| Formula | System | Functional | Remark | Overall ΔE per removed atom [eV] |
|---|---|---|---|---|
| fluorinated α-phase Al₂O₃(0001) with 15.3 F per square nanometre | reaction Al* + 3 F* + SiCl4(g) → Al vacancy + AlF2Cl(g) + SiFCl3(g) at a top Al atom (originally bonded to 3 O and 3 F), surface area of 1.37 nm² per cell | r²SCAN+rVV10 | this method missed its lab check on which materials etch | 4.53 |
| GaF3(01-12) at its fivefold site | reaction Ga* + 3 F* + 2 Ga(NMe2)3(g) → Ga vacancy + 3 GaF(NMe2)2(g) at a top Ga atom (originally bonded to 5 F), 2.01 nm² cell | ωB97M-V//r²SCAN+rVV10 | r2SCAN+rVV10 missed its lab check on which materials etch | 3.87 |